DFT results

CaYCuTeSe₂ (space group Cmcm), point defect Hᵢ by HSE06 hybrid DFT → ε(+/-) − Ev 0.86 eV, Ec − ε(+/-) 0.60 eV
KTP-type rubidium titanyl phosphate, point defect Rbᵢ by r2SCAN with HSE06 band edges (remark: further charges may be stable) → emission FWHM at 300 K for hole capture in charge state 0 0.72 eV
monoclinic hafnia (space group P2₁/c), Ba_Hf–W_Hf pair by PBE0 (remark: the host may rearrange around Ba_Hf–W_Hf(+2); the host may rearrange around Ba_Hf(0)) → complex binding energy for Ba_Hf (q = 0) + W_Hf (q = +2) ⇌ (Ba_Hf–W_Hf) (q = +2) (> 0 is attractive) -0.16 eV
Sr₃Fe₂O₅ (space group Immm), (011) surface, top layer half a layer of Sr, then O, Sr and O by r2SCAN+U → out-of-plane displacement of outer strontium atoms (positive away from the slab centre) -0.08 Å
W3Te2Se4 (space group P-6m2), interstitial H by DD-RSH-CAM → ε(+/0) − Ev 1.08 eV, Ec − ε(+/0) 0.05 eV
full-Heusler ScPt₂Sn, (111) surface, top layer half a layer of Sn, then Pt by r2SCAN meta-GGA → surface formation energy 1.03 J m⁻²
CuSc0.633Ga0.367O2 (space group R-3m), random alloy by r2SCAN meta-GGA → heat of mixing 25.5 meV/atom, symmetric Margules parameter W 0.439 eV per shared site, density 5.16 g cm⁻³, excess volume relative to Vegard's law 0.1 %
Mg₃ZnO₄ (space group P-43m), point defect Li_Zn by HSE06 hybrid DFT (remark: further charges may be stable) → ε(0/-) − Ev 1.13 eV, Ec − ε(0/-) 3.32 eV
GeO2 (space group P42/mnm), Sn migration by the interstitial mechanism, rutile, charge +4 by r2SCAN meta-GGA → Em along [0 1 0] 2.24 eV, upper bound for the barrier height of long-range 3-D migration 2.62 eV
HoCo₂Ge₂ (space group I4/mmm), (101) surface, top layer Ho, then Co by r2SCAN meta-GGA → workfunction 2.78 eV
rhombohedral Ba₂BiSbO₆, point defect K_Ba, growth conditions giving the lowest defect formation energy by r2SCAN with HSE06 band edges → ΔEf(q = 0) with the Fermi energy at the VBM 0.85 eV, ΔEf(q = -1) with the Fermi energy at the VBM 0.86 eV
tin monoxide (space group Pmn2₁), point defect v_O, growth conditions giving the lowest defect formation energy by r2SCAN+rVV10 with HSE06 band edges (remark: further charges may be stable) → formation energy with the Fermi level at midgap 1.17 eV
R-phase bismuth ferrite, neutral point defect v_O, O-rich by r2SCAN+U → change in total magnetic moment 2 μ_B
Mo₂SeS₃ (space group P3m1), point defect Se_S, 1b position, (x, y, z) = (1/3, 2/3, 0.12), growth chemical potentials giving the defect its lowest E_form by r2SCAN+rVV10 with HSE06 band edges → ΔEf(q = 0) with the Fermi energy at the VBM -0.04 eV, ΔEf(q = -1) with the Fermi energy at the VBM 1.54 eV
BaCu₂GeS₄ (space group P3₁21), (10-12) surface, top layer CuS₂, then Ge by r2SCAN meta-GGA → surface formation energy 0.53 J m⁻²
AgCu₃O₂ (space group R-3m), point defect Hᵢ, growth conditions giving the lowest defect formation energy by r2SCAN with HSE06 band edges → formation energy with the Fermi level at midgap 1.33 eV